Computed values

Q: What does r2SCAN ΔSCF on r2SCAN+rVV10 geometries give for a surface Hf atom (bonded to 6 O, and to 2 F of the adsorbate; 2.0 Å below the adsorbate-free surface's top heavy atom) beside the adsorbed product of the step O-MoF5* + H2O → O-MoF4(OH)* + HF (earlier: MoF6 binds at O-H and loses F as HF) on hydroxylated monoclinic HfO2(-111), with 2.3 terminal OH and 2.3 bridging OH per nm² (coverage 0.76 per nm²) (remark: its lab check passed, but had no case like this; the product may have lower forms; less sure for a transition metal in a compound)?
A: The Hf 4f7/2 BE shift from the substrate signal is 0.38 eV, the Hf 4f7/2 initial-state shift vs. the substrate line is 0.26 eV and the Hf 4f7/2 final-state shift vs. the substrate line is 0.12 eV.